First-principles data

formula	symmetry	functional	average volume per atom [Å3/atom]
trigonal RbPtO<sub>6</sub>Br	P312, no. 149	SevenNet-0 (machine-learned potential)	16.5